Calculated properties

Formula & Space group & Case & experimental value & Functional & Remark & Result \\
\hline
Ti$_{4}$ScHf$_{3}$P$_{4}$ & I4mm, no. 107 & - & - & GGA-PBEsol & - & K$_{0}$ 161 GPa \\
YLaSbO$_{2}$ & I4mm, no. 107 & - & - & MACE-MPA-0 (machine-learned potential) & - & elastic stiffness c44 11.12 GPa; Voigt-Reuss-Hill Poisson ratio ν$_{VRH}$ 0.363; polycrystalline longitudinal sound velocity 4.192 km s⁻¹; v$_{t}$ (polycrystal) 1.941 km s⁻¹; Debye temperature from elastic constants 234.8 K \\
NiYP$_{2}$ & I$\bar{4}$m2, no. 119 & - & - & r²SCAN & - & electronic density of states near the Fermi level (within about 0.2 eV) 0.307 states/eV per atom; mean carrier speed at the Fermi energy 6.245 10⁵ m/s \\
SrCdO₂ & R3̄m, #166 & cell parameters taken from SrCaO₂ & - & vdW-DF2 & - & calculated E$_{g}$ (direct) 1.773 eV \\
Co$_{2}$Ru$_{3}$Ta & P$\bar{6}$m2, no. 187 & - & - & AM05 & - & mean atomic volume 13 A^3/atom \\
LuFrSe$_{2}$ & R$\bar{3}$m, no. 166 & +1.6% biaxial strain in the (10-10) plane & - & r²SCAN & without LO-TO splitting & highest-frequency Γ mode without LO–TO splitting 167 cm-1 \\
KMg4Sb3 & P4/mmm & at 2 GPa & - & GW (G0W0@HSE06) & - & calculated E$_{g}$ (direct) 1.537 eV \\
NbRuPtAl & I-4m2 & - & - & HSE & - & electronic density of states near the Fermi level (within about 0.2 eV) 0.138 states/eV per atom; G$_{H}$ 86.59 GPa; E$_{Hill}$ 232.2 GPa; elastic stiffness c11 304.6 GPa; elastic stiffness c12 233.8 GPa; elastic stiffness c13 178.5 GPa \\
AlFeO$_{4}$ & P2$_{1}$/c, no. 14 & - & - & GGA-PBEsol & not the ground state & average Fe-site bond length (6 nearest neighbors) 1.835 Å \\
Al$_{4}$PAs$_{3}$ & P$\bar{4}$m2, no. 115 & - & - & MN15-L & - & calculated E$_{g}$ (direct) 1.821 eV \\
Hg$_{4}$SSe$_{3}$ & R$\bar{3}$m, no. 166 & - & - & GGA-PBEsol & without LO-TO splitting & highest-frequency Γ mode without LO–TO splitting 184 cm-1 \\
SrSi2 & P-3m1 & - & - & r²SCAN & - & elastic stiffness c33 76.13 GPa; elastic stiffness c44 47.06 GPa; highest Γ-point phonon frequency of the simulation cell 418.5 cm-1; Voigt-Reuss-Hill Poisson ratio ν$_{VRH}$ 0.234; polycrystalline longitudinal sound velocity 5.759 km s⁻¹; v$_{t}$ (polycrystal) 3.395 km s⁻¹ \\
Al$_{2}$S$_{3}$ & I4$_{1}$md, no. 109 & - & Al2S3 (P61): band gap = 4.1 eV & HSE & - & calculated E$_{g}$ (direct) 4.253 eV \\
ScKSe$_{2}$ & P$\bar{3}$m1, no. 164 & - & - & r2SCAN+D3(BJ) & - & calculated bandgap 1.7 eV \\
AlHfSi & P$\bar{6}$2m, no. 189 & - & - & GGA-PBEsol & - & mean atomic volume 16 A^3/atom \\
Ta6CSb & R-3 & - & - & TM & - & mean atomic volume 17 A^3/atom \\
PbCa$_{3}$Se$_{4}$ & Pmmm, no. 47 & - & - & AM05 & - & calculated E$_{g}$ (direct) 1.995 eV \\
CaInBi2 & C2/m & - & - & r²SCAN & - & mean atomic volume 29 A^3/atom \\
AuZrCl$_{6}$ & P$\bar{1}$, no. 2 & -3% biaxial strain in the (010) plane & - & rVV10 & - & calculated bandgap 0.0 eV \\
SnAl$_{4}$O$_{8}$ & C2/m, no. 12 & - & - & r²SCAN & - & min. optical phonon freq. at Γ (imag. as negative) 146.9 cm-1; mean high-frequency relative permittivity 3.059; n$_{avg}$ (long-wavelength limit, mean over directions) 1.749 \\
Sn$_{3}$GeSi & R3m, no. 160 & - & - & r²SCAN & - & ΔH$_{f}$ 0.1 eV per atom \\
L10 AlMn & - & +1% uniaxial strain along [100] & - & HISS & doubtful & min. optical phonon freq. at Γ (imag. as negative) 219.2 cm-1 \\
Zn2CdC3N6 & C2/m & - & - & GGA-PBEsol & - & mean high-frequency relative permittivity 4.899; n$_{avg}$ (long-wavelength limit, mean over directions) 2.213 \\
Ta$_{2}$O$_{5}$ & Pmmn, no. 59 & -3% uniaxial strain along [010] & unstrained Ta2O5 (α (tetragonal)): density = 8.37 g/cm³ (296 K) & r²SCAN & - & lattice constant a 3.887 Å; lattice parameter b 12.61 Å; cell length c 3.906 Å; volumetric mass density 7.662 g/cm3; average nearest-neighbor distance ⟨d$_{NN}$⟩ 1.883 Å; shortest bond length from O to its first coordination sphere 1.827 Å \\